DFT results

[PET-OMat-S (machine-learned potential)] tetragonal LaPd2Sb2 in P4/nmm, (100) surface, 9.2-Å-thick slab: surface energy = 0.68 J/m2
[PET-OMAD-S (machine-learned potential)] tetragonal Cs2AgBiI4Br2 in I4/mmm: formation energy = -1.08 eV/atom
[r²SCAN] rhombohedral Ta2VB6 in R-3m, Fe dopant on a vanadium site (Fe_V), site fraction 1/4 (remark: doubtful): spin polarisation near the Fermi level = 11.05 %, net spin moment of the cell = 7.244 μB
[AM05] NiSi2 in Fm-3m, neutral Ni vacancy, 24-atom cell, Ni-rich (remark: doubtful: it includes the strain energy of another functional's geometry): formation energy = 2.52 eV